Simulation summary

transition-state theory on rev-vdW-DF2//r²SCAN+rVV10 (no better than guessing on published processes) run on uncovered Mo(110) compared with a SiOCH surrogate, methylated amorphous SiO2 carrying 2.8 Si-bound CH3 and 1.4 OH per nm², initial uptake of MoCl5 after the inhibitor (dimethylamino)trimethylsilane (100 Pa; a layer with a one-molecule gap in each cell wherever it stays, which leaves SiOCH with none), under 10 Pa of precursor (remark: this method missed its lab check on sticking probabilities; first steps on ideal surfaces, not a film's selectivity; one patch of a glass that a learned potential made; the slab may have a lower form; this approach missed its lab check on selectivity; uptake on Mo(110) may be too high) finished: log10 of the uptake rate ratio of Mo(110) to SiOCH at 250 °C = 4.2, log10 of the uptake rate ratio of Mo(110) to SiOCH at 400 °C = 4.3, log10 of the uptake rate ratio of Mo(110) to SiOCH at 550 °C = 4.4